crystal & symmetry & method & result \\
\hline
GeCPb$_6$ & Cmm2 & r2SCAN meta-GGA & density 7.884 g/cm³; mean distance to the nearest neighbour 2.587 Å; lattice constant a 3.281 Å; lattice constant b 13.56 Å; lattice constant c 12.58 Å; mean distance from the Pb site to its first shell of neighbours 3.078 Å \\
BaPt$_2$As & I-42d & HSE06 hybrid DFT & theoretical band gap 0.00 eV \\